- Ba$_2$SrTi$_2$O$_7$ (space group I4/mmm, #139): r2SCAN energy separation ΔE to the next valence band 0.00 eV